Calculated properties

With r²SCAN on HSE06 geometries, we obtain for Cd on Ga's site next to Zn on Ga's site in zinc-blende GaP in F-43m (charge -1, spin 1/2, about Cs symmetry, nucleus: P with 4 Ga at 2.35 to 2.37 Å, 3.73 Å from the atom with the most spin, mean of 2 alike) (remark: the isotropic part lacks core polarization) an A_iso(³¹P) of 17.5 MHz and an anisotropic part of the ³¹P hyperfine tensor, (A∥ − a_iso)/2 of 10.9 MHz.
Calculations on the aqueous cleavage of the Si-N bond of Si(NH2)2(OH)-NHSiH3 (a cluster model of silicon nitride) by HF2⁻ (1 further explicit water, etchant at 1 mol/L, an alternative to the lowest path found, associative path) with r²SCAN-D4/SMD//B3LYP-D4 (remark: this method missed its lab check; with so few waters the barrier may be far off; ωB97M-V's Si-N barriers are far below those from measured etch rates) yield an activation free energy at 25 °C (largest rise from the reactants or any earlier minimum) of 64.5 kJ mol⁻¹.
Calculations on an ordered monolayer of the carboxylic acid C5H10O2 (R-COOH → RCOO* + H*, R = butyl, H* on a surface anion) on pristine m-ZrO2(001) (3.73 molecules per nm², 1 per cell) with rev-vdW-DF2 (remark: this kind of calculation missed its lab check; includes a rearrangement of the surface) yield a z_max(molecules) − z_max(uncoated surface), excluding H atoms of 4.3 Å.
Calculations on CH3 on the (0001) surface of ruthenium precovered with 11.8 fluorine atoms per nm² (1.02 nm² cell) with optB88-vdW//rev-vdW-DF2 (remark: the same calculation in rev-vdW-DF2 missed its lab check on clean surfaces) yield an energy of adsorption (negative = exothermic) of -1.66 eV and an E_ads − E_ads(clean surface), positive if weaker of 0.68 eV.
With PW6B95-D3(BJ)//ωB97X-D3(BJ), we obtain for the encounter complex of YCl3 and (CH3)3CNH2 in the gas-phase protolysis yielding Y((CH3)3CNH)Cl2 and HCl (singlet) (remark: not checked against measurements) an enthalpy minus the summed enthalpies of the isolated reactants, all at 298 K of -161.6 kJ mol⁻¹.
Calculations on an Ir-on-Ta substitution (Ir_Ta) in N5Ta3 in No. 63 (on the 8f site with 6 N neighbours at a mean 2.09 Å) with DFT-HSE06 yield a shortest Ir–N separation, defect charge -1 of 2.02 Å, a distance of the Ir atom from the lattice site, charge -1 of 0.07 Å, a shortest Ir–N separation, defect charge -2 of 2.07 Å and a distance of the Ir atom from the lattice site, charge -2 of 0.09 Å.
Calculations on a surface O atom (bonded to 2 Al, and to Mg of the adsorbate; level with the adsorbate-free surface's top heavy atom; one of 2 alike) beside the adsorbed product of the step O-H* + O-Mg(C5H5)* → (O)2Mg* + CpH (earlier: MgCp2 binds at O-H and loses Cp as CpH) on hydroxylated α-Al2O3(0001), with 15.3 bridging OH per nm² (coverage 0.73 per nm²) with r²SCAN+rVV10 (remark: the product may have lower forms) yield a shortest O–Al bond of 1.77 Å, a max. O-Al bond distance of 1.84 Å and a bond length between surface O and adsorbate Mg of 1.82 Å.
With HSE06 ΔSCF on r²SCAN geometries, we obtain for a Zn atom (with a share of the trapped electrons; neighbours O at 2.00, 2.02 and 2.03 Å; nearest metal Ga at 2.46 Å; 1.57 Å from the defect) at an O vacancy (charge 0; the missing O was bonded to 1 In, 1 Ga and 1 Zn; nearest metals Ga at 1.4 Å, Zn at 1.6 Å, In at 2.1 Å, Zn at 3.3 Å and Zn at 3.4 Å) in amorphous InGaZnO_x (In/Ga/Zn molar ratio 5/1/3) (remark: not checked against measurements; a learned potential made the glass) a ΔBE(Zn 2p) relative to the Zn mean in the defect-free film of -0.04 eV.
With rev-vdW-DF2, we obtain for F at a subsurface interstitial site of Si-terminated Mo3Si(110) (the most weakly bound atom of an adsorbed layer of 10.3 F atoms/nm² (7 per cell), with the others left on the surface, most stable site 2.15 to 4.3 Å deep) a height of the fluorine atom over the uppermost atoms of the pristine surface of -3.45 Å, a d_min(F–Si) of 1.88 Å, a d_min(F–Mo) of 2.08 Å, a distance from F to its nearest F neighbor in the adlayer of 5.38 Å and a Bader effective charge of F of -0.91 e.
Calculations on the band of the Hf-Cl stretch of Cl bonded to Hf (the lower in wavenumber of 2 such; one mode per cell) at the reacting site after the step N-H* + HfCl4 → N-HfCl3* + HCl on β-Si3N4(10-10) with 4.5 NH2 and 4.5 NH per nm² (1.3 nm² cell) with rev-vdW-DF2 (remark: the product may have lower forms) yield a bond length averaged over the stretching bonds of 2.450 Å.
Calculations on Sn on C's site in Si2CN4 in Aea2 with DD-RSH-CAM yield a ZPL position for electron capture by a center of charge 0 of 3.91 eV, a lattice reorganization energy λ (e⁻ capture, initial q = 0) of 1.53 eV, a mean phonon energy of the q → q − 1 electron-capture transition with q = 0 of 64 meV, a classical barrier height Eb for radiationless electron capture at defect charge 0 of 0.93 eV, a PL band maximum ħω_max for radiative capture of a CBM electron in charge state 0 of 2.38 eV and a 300 K emission peak width (FWHM) for capture of a CBM electron by the 0 charge state of 0.80 eV.
Calculations on the band of the antisymmetric N-C stretch of CH3 bonded to N (mixed with the rock of CH3 bonded to N; the higher in wavenumber of 2 such; one mode per cell) at the reacting site after the step SiMe3(NMe2) → SiMe3* + NMe2* on clean (111) surface of rhodium (1.0 nm² cell) with r²SCAN+rVV10 (remark: such values missed their lab check in r2SCAN+rVV10; the product may have lower forms) yield a vibrational frequency in the harmonic approximation of 1132 1/cm.
With DFT-r2SCAN, we obtain for an O atom (bonded to 2 Ga and 1 Zn; 2.97 Å from the defect) at an O vacancy (charge +2; the missing O was bonded to 2 In, 1 Ga and 1 Zn; nearest metals In at 2.3 Å, In at 2.6 Å, Zn at 2.7 Å, Ga at 2.7 Å and In at 3.4 Å) in amorphous InGaZnO_x (In/Ga/Zn molar ratio 2/3/1) (remark: not checked against measurements; a learned potential made the glass; without the cell's charged background, about 0.2 eV higher per unit of positive charge; with the core hole its sign may differ) an initial-state O 1s core-level shift (CLS) from the mean O binding energy in the defect-free film of 0.17 eV and an initial-state O 1s core-level binding energy shift relative to the same atom in the defect-free structure of 0.15 eV.
With DFT-HSE06, we obtain for a Si dangling bond (backed by two N and one O) with added S near the interface of Si4O5N2 on Si(001) (4.1 Å into the amorphous Si4O5N2 from interface 1) (remark: one site in one model; a lower structure may be missing; the passivant also bonds to other atoms; its rebonding leaves an atom further out short of a bond; this method missed its lab check) a (+1/-1) charge transition level above the Si VBM of 0.26 eV.
Calculations on intact adsorbed SiMe3(NMe2) on clean (100) surface of copper (coverage 0.99 per nm²) with r²SCAN on r²SCAN+rVV10 geometries yield a work function (WF) of the surface with the adsorbed species of 3.38 eV.
Calculations on a Ru-on-B substitution (Ru_B) in B2Ta in No. 191 with PBEsol on r²SCAN geometries (remark: not checked against measurements) yield a heat of solution of ruthenium (references: bulk Ru and bulk B) of 2.44 eV.
With HISS, we obtain for a K-on-Ga substitution (K_Ga) in beta-Ga2O3 in No. 12 (on the Ga site with 6 O neighbours at a mean 2.00 Å, net spin 1 μB at charge -1 and 0 μB at charge -2) (remark: one charge is never the lowest (negative U); the host also self-traps holes; such values missed their lab check) a FWHM at 0 K of the luminescence from hole capture by a centre of charge -2 of 0.56 eV.
With DFT-r2SCAN, we obtain for diffusion of the pair of substitutional Ag and a vacancy on Ni sites along the Σ5 (310)[001] symmetric tilt grain boundary in CsCl-type NiAl (remark: not checked against measurements; a path might leave an antisite behind; a lower path may exist) a migration barrier along [1-30] of 4.01 eV, a lowest-direction migration energy relative to bulk of -0.57 eV and a migration barrier in the easiest direction minus the bulk's, plus the segregation energy of -2.14 eV.
Calculations on an ordered monolayer of the thiol C10H5F17S (R-SH → RS* + ½ H2, R = 1H,1H,2H,2H-perfluorodecyl) on (0001) face of bare titanium (2.69 molecules per nm², 1 per cell) with BEEF-vdW on rev-vdW-DF2 geometries (remark: not checked against measurements; r2SCAN+rVV10's magnetism here may be an artefact; without spin, though the layer may be magnetic) yield an energy change per molecule on reaction of the gas with the uncoated surface (negative if energy is released) of -3.44 eV.
Calculations on the reaction I* + H* → HI(g) (recombinative desorption) at two top atoms that face each other across a trough (Ge-I and Sn-H) on otherwise H-terminated Ge(110) (1.36 nm² cell) with r²SCAN+rVV10 (remark: not checked against measurements) yield an energy of reaction to the separated products of 2.32 eV.
With HSE06 on r²SCAN geometries, we obtain for Al-site-doped AlSb (F-43m) with 5.4×10²⁰ Zn atoms per cm³ (3.12% of that sublattice) (periodic array of neutral dopants, at the undoped r2SCAN+rVV10 lattice, no spin-orbit coupling) (remark: not checked against measurements) a hole Fermi energy (Ev − EF) with the acceptors replaced by host atoms and their holes compensated by jellium of 0.180 eV.
With HSE06 on r²SCAN+rVV10 geometries, we obtain for (Zn, Zr)-codoped w-AlN with Zn on 16.7% and Zr on 16.7% of cation sites ((0001) film at +2% biaxial strain, one quasi-random Al32Zn8Zr8N48 cell, uniform polarization reversal through the layered hexagonal structure) a calculated energy gap (at the transition state) of 1.70 eV.
With ωB97M-V/SMD//B3LYP-D4, we obtain for the third transition state in the aqueous cleavage of the Si-O bond of Si(OSiH3)(OH)2-OH (a cluster model of SiO2) by HF with H3PO4 (3 further explicit waters, etchant at 1 mol/L, its parts already together, associative path; at this point: Si-O breaks) a WBI of the Si–O bond to the leaving group of 0.23, an IAO charge on the central Si atom of 1.95 e and an IAO charge on the leaving O of -0.74 e.
With DFT-r2SCAN, we obtain for the W–Si complex (W_Hf–Si_Hf) in monoclinic HfO2 in No. 14 (net spin 1 μB at charge +1 and 2 μB at charge 0, in a metastable form at charge 0) a generalized coordinate change ΔQ, charge states +1/0 of 1.79 amu^½ Å and a ΔR_max between charge states +1 and 0 of 0.16 Å.